Simulation summary

DFT (LDA) predicts that a neutral Mo vacancy in TiMoSe4 (space group P-6m2) (24-atom cell, from the pure elements) has a ΔEf of 5.30 eV.